- chalcopyrite GaAgTe2: r2SCAN+rVV10 mean Bader basin volume (Ag) 25.0 Å³, mean Bader basin volume (Ga) 18.1 Å³, mean Bader basin volume (Te) 38.7 Å³
- Ga3Ca2Si (Cm): r2SCAN mean Bader basin volume (Ca) 14.3 Å³, mean Bader basin volume (Ga) 23.3 Å³, mean Bader basin volume (Si) 26.1 Å³
- Ga3Cu5La2 (Ibam): r2SCAN mean Bader basin volume (La) 21.9 Å³, mean Bader basin volume (Cu) 16.5 Å³, mean Bader basin volume (Ga) 18.0 Å³
- Hf3CoCu2Al3 (P-62m): r2SCAN mean Bader basin volume (Hf) 14.8 Å³, mean Bader basin volume (Co) 25.1 Å³, mean Bader basin volume (Cu) 22.0 Å³, mean Bader basin volume (Al) 9.6 Å³
- Zn2TiY (P4/mmm): r2SCAN mean Bader basin volume (Y) 17.0 Å³, mean Bader basin volume (Ti) 13.3 Å³, mean Bader basin volume (Zn) 22.4 Å³
- ZnAgSrGe2 (I-4m2): r2SCAN mean Bader basin volume (Sr) 18.9 Å³, mean Bader basin volume (Ag) 21.4 Å³, mean Bader basin volume (Zn) 16.8 Å³, mean Bader basin volume (Ge) 23.6 Å³
- SnVNi2 (C2/m): r2SCAN mean Bader basin volume (Ni) 13.4 Å³, mean Bader basin volume (V) 10.6 Å³, mean Bader basin volume (Sn) 17.1 Å³
- TiPdSe2 (P21/c): r2SCAN+rVV10 mean Bader basin volume (Pd) 18.6 Å³, mean Bader basin volume (Ti) 9.9 Å³, mean Bader basin volume (Se) 28.9 Å³
- Ni2Co (P21/m): r2SCAN mean Bader basin volume (Co) 10.4 Å³, mean Bader basin volume (Ni) 10.6 Å³
- MnHg3Te4 (P-43m): r2SCAN+rVV10 mean Bader basin volume (Hg) 29.7 Å³, mean Bader basin volume (Mn) 17.7 Å³, mean Bader basin volume (Te) 40.9 Å³
- Sr2YNbO6 (C2/m): r2SCAN mean Bader basin volume (Sr) 16.8 Å³, mean Bader basin volume (Y) 12.0 Å³, mean Bader basin volume (Nb) 8.8 Å³, mean Bader basin volume (O) 14.5 Å³
- C6H6AgN3O5 (P-1): r2SCAN+rVV10 mean Bader basin volume (Ag) 19.1 Å³, mean Bader basin volume (C) 8.1 Å³, mean Bader basin volume (O) 14.6 Å³, mean Bader basin volume (N) 11.4 Å³, mean Bader basin volume (H) 3.8 Å³
- NbAg6Cl12 (R-3): r2SCAN+rVV10 mean Bader basin volume (Ag) 19.3 Å³, mean Bader basin volume (Nb) 11.0 Å³, mean Bader basin volume (Cl) 26.4 Å³
- C11H14N2O4 (P21): r2SCAN+rVV10 mean Bader basin volume (C) 9.2 Å³, mean Bader basin volume (H) 4.9 Å³, mean Bader basin volume (O) 17.0 Å³, mean Bader basin volume (N) 13.0 Å³
- ZnIr2Ge (P4/mmm): r2SCAN mean Bader basin volume (Ir) 17.4 Å³, mean Bader basin volume (Zn) 9.8 Å³, mean Bader basin volume (Ge) 10.7 Å³
- AlNiLa (Pnma): r2SCAN mean Bader basin volume (La) 22.3 Å³, mean Bader basin volume (Ni) 22.4 Å³, mean Bader basin volume (Al) 15.0 Å³
- Co5Mn2SiB2 (P4/mbm): r2SCAN mean Bader basin volume (Mn) 9.9 Å³, mean Bader basin volume (Co) 10.7 Å³, mean Bader basin volume (Si) 10.8 Å³, mean Bader basin volume (B) 7.3 Å³
- SnIrPu (P-62m): r2SCAN mean Bader basin volume (Pu) 20.2 Å³, mean Bader basin volume (Ir) 24.1 Å³, mean Bader basin volume (Sn) 20.1 Å³
- C5H4ClNO3S (P21/c): r2SCAN+rVV10 mean Bader basin volume (C) 9.7 Å³, mean Bader basin volume (H) 4.4 Å³, mean Bader basin volume (O) 17.1 Å³, mean Bader basin volume (N) 12.9 Å³, mean Bader basin volume (S) 4.8 Å³, mean Bader basin volume (Cl) 24.5 Å³
- Zn2Cu (Cmcm): r2SCAN mean Bader basin volume (Cu) 13.0 Å³, mean Bader basin volume (Zn) 12.9 Å³
- Ga4IrRh2Y (R-3m): r2SCAN mean Bader basin volume (Y) 16.3 Å³, mean Bader basin volume (Rh) 19.4 Å³, mean Bader basin volume (Ir) 18.2 Å³, mean Bader basin volume (Ga) 14.4 Å³
- Au12Cu6Mn (R-3): r2SCAN mean Bader basin volume (Mn) 10.8 Å³, mean Bader basin volume (Cu) 11.5 Å³, mean Bader basin volume (Au) 18.1 Å³
- PaFeRbO4 (Imma): r2SCAN+U mean Bader basin volume (Rb) 24.1 Å³, mean Bader basin volume (Fe) 12.0 Å³, mean Bader basin volume (Pa) 17.2 Å³, mean Bader basin volume (O) 15.8 Å³
- Ga6TaHf (P4/mmm): r2SCAN mean Bader basin volume (Hf) 14.6 Å³, mean Bader basin volume (Ta) 16.5 Å³, mean Bader basin volume (Ga) 16.3 Å³